Calculated properties

Formula & Symmetry & Theory & Unit-cell parameter a [Å] & Lattice constant c [Å] & Mass per unit volume [g cm⁻³] & Nearest-neighbor distance averaged over all atoms [Å] \\
\hline
tetragonal ScZrRuRh & P4mm & r2SCAN & 3.248 & 6.447 & 8.307 & 2.794 \\